Computed values

With PBEsol, we obtain for a single Bi adatom on W(211) a shortest adatom–W bond length at the saddle point of the hop with the lowest activation energy of 2.87 Å, a hTS of the easiest hop (zero at the clean surface's outermost atom) of 1.72 Å, a Bader charge at the transition state for the most favourable hop of -0.15 e and a magnitude of the adatom's Hirshfeld spin moment at the transition state of the lowest-barrier hop of 0.00 μB.

Calculations on mercury substituting for magnesium in rocksalt MgO (charge +1, spin 1/2, about D4h symmetry) with PBEsol on HSE06 geometries yield a net spin magnetization summed over all Hg sites of 0.22 electrons, a net spin magnetization summed over all Mg sites of 0.01 electrons and a net spin magnetization summed over all O sites of 0.77 electrons.

Calculations on a surface Al atom (bonded to 5 O, and to O of the adsorbate; 1.6 Å below the adsorbate-free surface's top heavy atom) beside intact adsorbed acetylacetone (enol) on OH-terminated α-Al2O3(1-102) with terminal and bridging OH densities of 4.1 and 4.1 nm⁻², respectively (adsorbed at a surface density of 0.82 × 10¹⁴ per cm²) with HSE06 ΔSCF on r2SCAN+rVV10 geometries (remark: its calibration, in a metal, may not carry over; at best metastable, as a reacted form is lower) yield an Al 2p3/2 core ionization energy (relative to the vacuum level of the surface with no adsorbate, calibrated using one experimental peak) of 79.02 eV.

Calculations on an N vacancy (charge +3; 3.7 Å into the amorphous Si3N4 from the interface at the N face (000-1) of Al0.25Ga0.75N; nearest its centre are Si at 2.7 Å, N at 2.7 Å and N at 2.8 Å) in a stack of Si3N4/Al0.25Ga0.75N stack with interfaces on the polar Al0.25Ga0.75N faces with PBEsol on HSE06 geometries (remark: atoms' shifts narrowly missed their lab check; one small model of the interface; includes a wider rearrangement of the stack; atoms move off their sites; a bond of the stack has broken) yield an initial-state shift in the 2p binding energy of one silicon atom caused by the defect centered 3.1 Å away of 0.90 eV, a change in Si 2p binding energy on introducing the defect (initial-state model, single-atom value, 3rd highest among 3 kinds of site 3.3 Å from the defect centre) of 1.06 eV, a defect-induced chemical shift of the silicon 2p binding energy (initial state, one atom, 2nd highest value among 3 environments at 3.3 Å from the defect centre) of 1.23 eV, a defect-induced chemical shift of the silicon 2p binding energy (initial state, one atom, highest value among 3 environments at 3.3 Å from the defect centre) of 1.33 eV, an initial-state shift in the 2p binding energy of one silicon atom caused by the defect centered 3.4 Å away of 0.91 eV and an initial-state shift in the 1s binding energy of one nitrogen atom caused by the defect centered 3.4 Å away of 0.38 eV.

Calculations on a defect pair of interstitial hydrogen and nitrogen substituting for oxygen in hexagonal La2O3 (charge -1, spin 1/2, on the O site with 6 La at a mean 2.73 Å, about C3v symmetry, nucleus: O with 4 La at 2.30 to 2.42 Å and 1 H at 2.64 Å, 2.64 Å from the atom with the most spin, mean of 3 alike) with HSE06 (remark: this charge is never the stable one) yield a ¹⁷O isotropic hyperfine coupling constant of -2.96 MHz, an axial component of the ¹⁷O hyperfine tensor, (A∥ − A_iso)/2 of -3.93 MHz, a ¹⁷O quadrupole coupling constant of 1.04 MHz, an asymmetry parameter η of 0.28, an integrated spin magnetization in the atom's Voronoi volume of 0.047 electrons and a p contribution to the site's PAW-sphere spin magnetisation of 0.016 electrons.

Calculations on PtAl2 in Fm-3m (fluorite structure, [111] tension at a constant hydrostatic pressure of 4 GPa, other stress components relaxed, stress and strain relative to the hydrostatic state) with r2SCAN (remark: past the first instability in r2SCAN) yield a minimum Pt–Al distance at maximum stress among atoms that are neighbors in the unstrained crystal of 2.51 Å, a max. Pt-Al interatomic distance at max. stress (zero-strain neighbor list) of 3.24 Å, a shortest interatomic distance d(Al–Al) at the highest stress for pairs that were neighbours before straining of 2.92 Å and a d_max(Al–Al) at peak stress over the neighbour pairs of the undeformed lattice of 3.35 Å.

Calculations on a bilayer of α-In2Se3-type Al2Se3 (fourfold side up) on α-In2Se3-type Al2Se3 (fourfold side down) in AbBcA AcBbA stacking (site letters run upward through the stack, cations lowercase and anions uppercase) with rev-vdW-DF2 (remark: not checked against measurements; sensitive to the choice of valence shells) yield a stacking energy ΔE_stack relative to the AbBcA BaCcB registry of 74.48 meV per unit cell and a vertical distance between the nearest atomic planes of adjacent layers of 3.861 Å.

Calculations on a defect pair of a carbon substitutional and a carbon substitutional in Si-I (μ_tot(q = -1) = 1 μB, μ_tot(q = -2) = 0 μB) with HSE06 (remark: the pair isn't bound at some charges) yield a mass-weighted structural difference ΔQ = (Σ mi ΔR_i²)^½ between charge states -1 and -2 of 0.92 amu^½ Å and a maximum displacement of any atom between the q = -1 and q = -2 geometries of 0.12 Å.

Calculations on an In atom (neighbours O at 2.13, 2.17, 2.19, 2.22 and 2.33 Å; H at 1.91 Å; nearest metal In at 3.25 Å; 1.91 Å from the defect) at an O vacancy holding one H (charge +1; as H on metal; the missing O was bonded to 4 In; nearest metals In at 2.1 Å, In at 2.1 Å, In at 2.4 Å, In at 2.5 Å and In at 3.5 Å) in amorphous In2O3 with HSE06 on r2SCAN geometries (remark: such values missed their lab check, which had only other elements; a learned potential made the glass) yield a ¹¹⁵In nuclear quadrupole coupling constant (C_Q) of -160 MHz and an electric field gradient asymmetry parameter of 0.79.

With RPBE on r2SCAN geometries, we obtain for hafnium diffusion via vacancies in RuTi in Pm-3m (initial Hf substitution on the Ru sublattice with an Ru vacancy, most stable pair places Hf on a Ti site, chemical-potential bounds set by the pure elements or zero vacancy formation energy, no other compounds considered) (remark: the same calculation in r2SCAN missed its lab check; a structure wasn't relaxed in its final electronic state; may not be converged with the cell's size; an upper bound; diffusion in real samples may be far faster) an activation energy of diffusion with equilibrium vacancies, Ru-rich of 5.84 eV and an activation energy of diffusion with equilibrium vacancies, Ti-rich of 4.35 eV.

Calculations on the reaction MoO2(acac)2* → MoO2(acac)* + acac* on Mo(321) precovered with 16.2 B per nm² (1.67 nm² cell, acac: acetylacetonate) with harmonic transition-state theory on optB88-vdW//rev-vdW-DF2 (remark: the same calculation in rev-vdW-DF2 missed its lab check on clean surfaces' barriers; the barrier may be too high, as the path starts above the reactants' lowest state; may be too fast, as any rise to the separated fragments isn't counted) yield a log10 kf(200 °C) in s⁻¹ of -3.2, a log10 kf(300 °C) in s⁻¹ of -0.5, a log10 kf(400 °C) in s⁻¹ of 1.4 and a log10 of the reactive sticking coefficient at 300 °C of 0.0.

Calculations on the reaction Ru(EtCp)(dmpd)* → Ru(dmpd)* + (EtCp)* on Ru(10-15) precovered with 5.9 O per nm² (1.69 nm² cell, dmpd: 2,4-dimethylpentadienyl) with harmonic transition-state theory on RPBE//rev-vdW-DF2 (remark: the layer rearranges into a higher form than its reference, and a lower one may exist; the barrier may be far too high, as the path may not begin at the reactant's lowest pose; the search may have missed a lower arrangement of the layer; may be too fast, as any rise to the separated fragments isn't counted) yield a log10 kf(200 °C) in s⁻¹ of -9.4, a log10 kf(300 °C) in s⁻¹ of -5.4 and a log10 kf(400 °C) in s⁻¹ of -2.5.

With rev-vdW-DF2//r2SCAN+rVV10, we obtain for the etch step *Ru + *OH + HCl(g) → *Ru-Cl + H2O(g) (HCl turning OH into H2O; once the site has reacted with 1 HCl) on bare RuO2(110) (1.18 nm² cell) (remark: not checked against measurements; a better way to the gas may need less; its electronic state is in doubt; r2SCAN+rVV10's magnetism here may be an artefact) a reaction energy of the product desorption step of 2.23 eV.

Calculations on AlN (P63mc) with Se on 2.78% of the N sites (1.3×10²¹ cm⁻³) (periodic array of neutral dopants, at the undoped r2SCAN lattice, site symmetry m, no spin-orbit coupling) with HSE06 on r2SCAN geometries (remark: not checked against measurements) yield a calculated mean position of the lowest impurity band in the majority spin channel within the gap above E_VBM of 0.05 eV, a calculated bottom of the lowest in-gap impurity band (majority spin) above the VBM of -0.16 eV, a calculated lowest spin-majority gap impurity band, upper edge above the VBM of 0.20 eV, an occupancy of the lowest majority-spin impurity band in the band gap of 100 %, a Se site-projected fraction of the lowest majority-channel impurity band in the gap of 26 % and a Se-neighbor fraction of the lowest majority-spin IB in the gap of 6 %.

Calculations on the reaction SiHCl3* → SiHCl2* + Cl* on Si-terminated CoSi2(111) precovered with 6.3 CH2CHCH2 per nm² (1.12 nm² of surface per periodic cell) with rev-vdW-DF2 (remark: this method missed its lab check on clean surfaces' barriers; the surface itself rearranges; the layer rearranges into a higher form than its reference, and a lower one may exist; an adsorbed state may be short-lived; the search may have missed a lower arrangement of the layer; the barrier may be too low, as DFT didn't follow the whole path) yield a reverse barrier referenced to the products adsorbed separately of 2.01 eV.

Calculations on the Ir(acac)(CO)2* → Ir(CO)2* + acac* step on Ir(111) with 5.6 NH per 100 Å² preadsorbed (1.61 nm² cell, acac: acetylacetonate) with rev-vdW-DF2 (remark: this method missed its lab check on clean surfaces' barriers; the layer has a lower arrangement that the search missed; the barrier may be far too high, as the path may not begin at the reactant's lowest pose; the layer rearranges into a higher form than its reference, and a lower one may exist; the search may have missed a lower arrangement of the layer; DFT didn't follow the whole path) yield an activation energy (Ea) relative to the adsorbed reactant state of 1.88 eV, a transition-state energy referenced to the vapour-phase reactant of -0.52 eV and a transition-state destabilisation relative to the clean surface, both energies referenced to the gas (positive = less stable) of 1.31 eV.

Calculations on a defect pair of the oxygen self-interstitial and silicon substituting for hafnium in HfZrO4 in Pc (polar orthorhombic phase, Hf and Zr in alternate (001) planes, charge +1, spin 1/2, about C1 symmetry, nucleus: O with 2 Zr at 2.11 to 2.29 Å and 2 Hf at 2.16 to 2.27 Å, 3.51 Å from the atom with the most spin) with r2SCAN on HSE06 geometries (remark: this charge is never the stable one; in a test radical the isotropic part was over 25% off the all-electron value) yield a ¹⁷O isotropic hyperfine coupling constant of -9.49 MHz and an axial component of the ¹⁷O hyperfine tensor, (A∥ − A_iso)/2 of -6.19 MHz.

With LAK on r2SCAN geometries, we obtain for InAlP2 (P-4m2) with Ge on 6.25% of the P sites (1.4×10²¹ cm⁻³) (ordered alloy, periodic array of neutral dopants, at the undoped r2SCAN lattice, no spin-orbit coupling) (remark: not checked against measurements; its carriers are neither clearly free nor bound) an undoped-host energy of the Γ–Z conduction valley 0.21 of the way from Γ toward Z, measured from the CBM of 0.137 eV, a change in the conduction valley energy at 0.21 of the Γ→Z path relative to the band edge due to doping of 0.001 eV, a R electron valley energy relative to the conduction band bottom in the undoped host of 0.324 eV and a change on doping of the conduction-band valley energy at R relative to EC of 0.000 eV.

With r2SCAN on HSE06 geometries, we obtain for scandium substituting for silicon in 4H-SiC (4H polytype, charge 0, spin 1/2, on the quasi-cubic site of Si, about Cs symmetry, nucleus: C with 4 Si at 1.87 to 1.90 Å, 2.82 Å from the atom with the most spin, mean of 2 alike) an integrated spin magnetization in the atom's Voronoi volume of 0.068 electrons.

With r2SCAN ΔSCF, we obtain for an O atom (neighbours Ga at 1.83 Å (which has 4 O), Ga at 1.83 Å (4 O), Zn at 1.92 Å (4 O)) in amorphous indium gallium zinc oxide with an atomic ratio of In:Ga:Zn = 1:3:2 (quenched structure 8, no defects) (remark: not checked against measurements; a learned potential made the glass) an O 1s binding energy relative to the average for oxygen in the defect-free film of 0.17 eV.

With HSE06 on r2SCAN geometries, we obtain for Cu on In's site at the P core of the 90° Shockley partial in InP in F-43m (Burgers vector 1/6⟨112⟩, line along ⟨110⟩, glide plane (111), core structure: glide set, with the double-period reconstruction, one defect per 16.7 Å of line) (remark: the same calculation in r2SCAN missed its lab check in Si; includes the potential of a charged line, which depends on the cell) a segregation energy to the dislocation with EF at VBM + 0.55 eV, sign chosen so that positive means attraction of 0.87 eV and a segregation energy to the dislocation with EF at VBM + 1.35 eV, sign chosen so that positive means attraction of 0.98 eV.

Calculations on CeO2 in Fm-3m (fluorite-type structure, in shear on (001) along [100], other stresses relaxed) with HSE06 on r2SCAN geometries (remark: past the first instability in r2SCAN; on a coarse k-mesh that may miss the band edges) yield a bandgap at the r2SCAN peak stress of 3.68 eV.

With r2SCAN+rVV10, we obtain for a surface Ge atom (bonded to H and 2 Ge, and to In of the adsorbate; 0.1 Å above the adsorbate-free surface's top heavy atom) beside reacted InCl3 (inserted into a surface Ge-Si bond) on Si0.5Ge0.5(100)-(2×1) with the dangling bond of every dimer atom saturated by one H (adsorbed at a surface density of 0.82 × 10¹⁴ per cm²) (remark: one random arrangement of the alloy; other products may be lower) a Ge–H bond length of 1.55 Å, a smallest bonded Ge–Ge distance of 2.43 Å, a largest bond length d(Ge–Ge) of 2.44 Å and a bond length between surface Ge and adsorbate In of 2.58 Å.

With RPBE, we obtain for diffusion of the interstitial O along the Σ3 (111)[1-10] symmetric tilt grain boundary in CsCl-type RhAl (remark: not checked against measurements) a migration barrier in the easiest direction minus the bulk's, plus the segregation energy of -1.00 eV.